Computed values

| compound | symmetry | theory | energy of mixing from HfGeSe and HfGeS in the P4/nmm structure [meV/atom] |
|---|---|---|---|
| Hf$_{2}$Ge$_{2}$SeS | P4mm, no. 99 | hybrid DFT (HSE06) | 12.92 |